DFT-PBEsol gives a Nb_Mo⁰ center (next to 8 Mo) in Ti2NbMo5 in I4/mmm (supercell of 32 atoms) a density of states within about 0.4 eV of the Fermi energy of 0.997 states/eV per atom. BEEF-vdW predicts that a neutral Hf vacancy (site 2 of 2) in HfMo2CrN4 in Pm (32-atom cell) has a density of states within about 0.4 eV of the Fermi energy of 0.401 states/eV per atom, a spin polarization P close to the Fermi level of 4.72 %, a net spin magnetic moment per cell of 0.385 μ_B and a largest atomic spin magnetic moment of 2.508 μ_B.